Calculated properties

Compound; Space group; System; Functional; Remark; Result
monoclinic HfO2; -; C_i, net magnetization 0 μB (q = +4), 1 μB (q = +3), metastable geometry for q = +4; DD-r²SCAN; one charge is never the lowest (negative U); "(4+/3+) defect level above the top of the valence band 2.84 eV; (4+/3+) defect level below the bottom of the conduction band 3.74 eV"
NF3 at the mono-H-terminated Si(111) surface, one H per topmost Si; -; 0.87 intact molecules per nm²; RPBE-D3//r²SCAN+rVV10; "not checked against measurements; at best metastable, as a reacted form is lower in r2SCAN+rVV10"; Ead (negative values indicate attraction to the surface) -0.07 eV
reorganized amorphous InGaZnO4 surface with OH termination after HCl adsorption to a coverage of 3.4 nm⁻²; -; removal of one surface atom as ZnCl2(g), A = 1.16 nm² per surface cell; HSE06//r²SCAN+rVV10; "not checked against measurements; a rebuilt layer, which a real surface needn't reach; an upper bound; one patch of a glass that a learned potential made"; ΔE_removal at the most favorable site found, with any ligands drawn from the surface 1.68 eV
alpha-Al2O3; R-3c, #167; Sn_Al, charge state -1; PBEsol (partly with r²SCAN force constants) + T-matrix; "not checked against measurements; the defect's scattering is probably a little low; a weak resonance can come from the cell's size"; resonance frequency for phonon scattering 3.3 THz
polar orthorhombic (Pca21) ZrO2 with Sn on 3.12% of the cation sites; -; stress-free, one quasi-random Zr31SnO64 cell, uniform polarization reversal with the polar and spacer layers swapping roles; r²SCAN+rVV10; -; "mean anion displacement relative to the cations 0.568 Å; effective charge of an anion over its travel -1.96 e"
NH2/NH-terminated amorphous Si3N4 (4.3 NH2/nm², 4.3 NH/nm²); -; "reaction [C5H7O2]* + Ru(cymene)(chd) → [C5H7O2]Ru(cymene)* + chd (Ru(cymene)(chd) = (1,3-cyclohexadiene)(p-cymene)ruthenium) at a full inhibitor layer of acetylacetone (enol) (bound by Hacac + NH2* → C5H7O2* + NH3; 3.4 per nm²), A = 1.16 nm², P = 10 Pa"; transition-state theory on r²SCAN+rVV10; "not checked against measurements; its edge-sharing tetrahedra may be unusually reactive; no saddle was found; one patch of a glass that a learned potential made; the products lie above the transition state; the slab has a lower form; with estimated vibrations"; lg of the reactive collision probability at the surface at 250 °C -24.8
bare TiN(100) surface; -; "reaction [C2H6N]* + Ru(tmm)(CO)3 → [C2H6N]Ru(tmm)(CO)2* + CO (Ru(tmm)(CO)3 = tricarbonyl(trimethylenemethane)ruthenium) at a full inhibitor layer of bis(dimethylamino)dimethylsilane (bound by SiMe2(NMe2)2 → SiC4H12N* + C2H6N*; 1.1 per nm²), A = 1.78 nm², P = 10 Pa"; transition-state theory on r²SCAN+rVV10; "not checked against measurements; its electronic state is in doubt; other bonds change too; with estimated vibrations"; "decadic logarithm of the reverse reaction rate constant, k in s⁻¹, at 250 °C 11.3; Ea,des of the gaseous product at 250 °C (Arrhenius) 0.99 eV; log10 of the attempt frequency for desorption of the volatile product in s⁻¹ at 250 °C 13.9; base-10 logarithm of the product desorption rate constant in s⁻¹ at 250 °C 4.4"
the gas-phase reaction ScCl3(NH3) → ScCl3 + NH3; -; -; PBE0-D3(BJ); -; "initial-state Sc-N bond length for the ligand that is lost 2.253 Å; total Wiberg-Mayer bond index to the leaving ligand 0.41; reciprocal of the compliance constant of the bond that breaks 110 N/m; q_Bader(leaving ligand) in the reactant 0.10 e; electronic dissociation energy to unrelaxed fragments 165 kJ mol⁻¹"
amorphous In-Ga oxide (In:Ga = 2:1); -; "O atom (bonded to 3 In and 1 Ga; 2.94 Å from the defect) at an O vacancy holding one H (charge -1; as H on metal; the missing O was bonded to 3 In and 1 Ga; nearest metals In at 1.7 Å, Ga at 2.2 Å, In at 2.2 Å, Ga at 2.5 Å and Ga at 3.5 Å)"; LAK on r²SCAN geometries; "such values missed their lab check; a learned potential made the glass; metals trap two of the electrons, and in HSE06 such forms are almost never as stable as charge +1"; NQCC C_Q for ¹⁷O 2.75 MHz
polar orthorhombic (Pca21) HfO2 with Ce on 6.25% of the cation sites; -; (001) film at -2% biaxial strain, one quasi-random Hf30Ce2O64 cell, single domain, axis 1 the long one and 3 along the polarization as counted from fluorite; r2SCAN; not checked against measurements; d33,f (clamped film, out-of-plane) -1.72 pm/V
Ta at the Σ7 (0001) twist boundary in hexagonal close-packed Ru; -; 1 solute atom per 1.33 nm²; PBEsol; only its sign in r2SCAN was checked against measurements; Rice-Wang change in work of separation per solute atom, solute left in its as-cleaved position (negative if embrittling) -0.08 eV
t-phase HfO2 (space group P42/nmc) with 6.25 cation% Sc and 3.12 cation% W; -; zero pressure, one Hf29Sc2WO64 SQS; r²SCAN+rVV10; -; "effective number of nearest neighbors of O 3.2; average bond length of O 2.120 Å"